{"compound": "ordered Cs1.5Na1.5As", "space_group": "No. 166", "system": "neutral interstitial lithium, 32-atom supercell, elemental reference states", "method": "r2SCAN+D3(BJ)", "E_f [eV]": 0.36}
{"compound": "Sr2NiCuAs2", "space_group": "No. 187", "system": "neutral interstitial carbon, 24-atom supercell, elemental reference states", "method": "HSE06 hybrid DFT", "remark": "doubtful: it includes the strain energy of another functional's geometry", "E_f [eV]": 2.65}
{"compound": "ScIr2NiB", "space_group": "No. 123", "system": "neutral vacant scandium site, 30-atom supercell, elemental reference states", "method": "HSE06 hybrid DFT", "remark": "doubtful: it includes the strain energy of another functional's geometry", "E_f [eV]": 6.38}
{"compound": "Ni2SnSb", "space_group": "No. 187", "system": "neutral vacant antimony site, 32-atom supercell, elemental reference states", "method": "HSE06 hybrid DFT", "remark": "doubtful: it includes the strain energy of another functional's geometry", "E_f [eV]": 2.92}
{"compound": "Hf3Ni4Si4", "space_group": "No. 71", "system": "neutral vacant nickel site, 33-atom supercell, elemental reference states", "method": "PET-OMat-S (machine-learned potential)", "E_f [eV]": 1.82}
{"compound": "Na2TlAs", "space_group": "No. 11", "system": "neutral sodium-on-thallium antisite, 32-atom supercell, elemental reference states", "method": "HSE06 hybrid DFT", "remark": "doubtful: it includes the strain energy of another functional's geometry", "E_f [eV]": -0.19}
{"compound": "ordered MgPbSe1.5Te0.5", "space_group": "No. 1", "system": "neutral magnesium-on-lead antisite (next to 5 Se and 1 Te), 32-atom supercell, elemental reference states", "method": "PET-OMat-S (machine-learned potential)", "E_f [eV]": -1.10}
{"compound": "TaNbWCo9", "space_group": "Amm2", "system": "neutral Ta-on-Co antisite (next to 8 Co, 2 Nb, 1 Ta and 1 W), 24-atom cell, from the pure elements", "method": "PET-OMat-S (machine-learned potential)", "E_f [eV]": 1.27}
{"compound": "Fe2Pt9Ag", "space_group": "P4/mmm", "system": "neutral Pt vacancy (site 1 of 4), 48-atom cell, from the pure elements", "method": "r2SCAN meta-GGA", "E_f [eV]": 1.05}
{"compound": "Cd2Hg4Se3Te3", "space_group": "No. 8", "system": "neutral vacant mercury site (next to 1 Se and 3 Te), 36-atom supercell, elemental reference states", "method": "rMS-RPBEl", "remark": "doubtful: it includes the strain energy of another functional's geometry", "E_f [eV]": 1.70}
{"compound": "Mn2ZnC", "space_group": "No. 194", "system": "neutral vacant manganese site, 32-atom supercell, elemental reference states", "method": "HSE06 hybrid DFT", "remark": "doubtful: it includes the strain energy of another functional's geometry", "E_f [eV]": 2.17}
{"compound": "Y2Au2Si3", "space_group": "No. 11", "system": "neutral vacant silicon site (3-fold site), 28-atom supercell, elemental reference states", "method": "PET-OMAD-S (machine-learned potential)", "E_f [eV]": 1.05}
{"compound": "AuCu2InS4", "space_group": "I-42m", "system": "neutral Au vacancy, 32-atom cell, from the pure elements", "method": "PET-OMAD-S (machine-learned potential)", "E_f [eV]": 0.90}
{"compound": "ordered Pb2CdSe2.5Te0.5", "space_group": "No. 164", "system": "neutral vacant cadmium site, 36-atom supercell, elemental reference states", "method": "r2SCAN+rVV10", "remark": "doubtful", "E_f [eV]": 2.21}
{"compound": "Mg2Cd2Zn3O7", "space_group": "No. 160", "system": "neutral vacant cadmium site (site 2 of 2), 42-atom supercell, elemental reference states", "method": "DFT-LDA", "remark": "doubtful: it includes the strain energy of another functional's geometry", "E_f [eV]": 5.52}
{"compound": "LiAgCl2", "space_group": "No. 115", "system": "neutral interstitial argon, 32-atom supercell, elemental reference states", "method": "r2SCAN+D4", "remark": "doubtful: it includes the strain energy of another functional's geometry", "E_f [eV]": 1.06}
{"compound": "BaCaMgAu2", "space_group": "I-4m2", "system": "neutral Au vacancy, 25-atom cell, from the pure elements", "method": "OFR2", "remark": "doubtful: it includes the strain energy of another functional's geometry", "E_f [eV]": 1.64}
{"compound": "CoMoP2", "space_group": "No. 194", "system": "neutral vacant cobalt site, 32-atom supercell, elemental reference states", "method": "HSE06 hybrid DFT", "remark": "doubtful: it includes the strain energy of another functional's geometry", "E_f [eV]": 0.73}
{"compound": "ordered Hg0.5Zn0.5Se", "space_group": "No. 115", "system": "neutral vacant selenium site, 32-atom supercell, elemental reference states", "method": "MACE-MPA-0 (machine-learned potential)", "E_f [eV]": 1.80}
{"compound": "ScAs", "space_group": "P63/mmc", "system": "neutral Sc vacancy, 32-atom cell, Sc-rich", "method": "rSCAN", "remark": "doubtful: it includes the strain energy of another functional's geometry", "E_f [eV]": 5.75}
{"compound": "MgY2GeO6", "space_group": "No. 148", "system": "neutral germanium-on-magnesium antisite, 40-atom supercell, elemental reference states", "method": "GGA-PBEsol", "E_f [eV]": 4.97}
{"compound": "Ta4CrFe3", "space_group": "No. 123", "system": "neutral interstitial carbon, 32-atom supercell, elemental reference states", "method": "r2SCAN+rVV10", "E_f [eV]": -0.69}
{"compound": "hcp Ru", "space_group": "P63/mmc", "system": "neutral Ru interstitial, 36-atom cell, from the pure elements", "method": "EAM (force field)", "E_f [eV]": 5.91}
{"compound": "ordered Hg0.25Zn0.75S0.75Se0.25", "space_group": "No. 160", "system": "neutral vacant selenium site (next to 4 Zn), 48-atom supercell, elemental reference states", "method": "BLYP", "remark": "doubtful: it includes the strain energy of another functional's geometry", "E_f [eV]": 3.30}